First-principles data

La3STe2 (P-3m1) was studied in PET-OMat-S (machine-learned potential), where its formation energy per atom equals -1.8 eV atom⁻¹.